First-principles data

compound & case & method & remark & average Born effective charge of Zr along the a axis [e] & average Z*$_{bb}$(Zr) [e] & average Born effective charge of Zr along the c axis [e] & average Born effective charge of O along the a axis [e] & average Z*$_{bb}$(O) [e] & average Born effective charge of O along the c axis [e] \\
\hline
perovskite BaZrO$_3$:Hf (2 Hf_Zr per 8 f.u.) & one quasi-random cell, stress-free, space group Cmcm, pseudocubic axes a ≤ b ≤ c & PBEsol on r2SCAN+rVV10 geometries & not checked against measurements; its symmetry isn't settled & 6.06 & 6.06 & 6.12 & -2.93 & -2.93 & -2.93 \\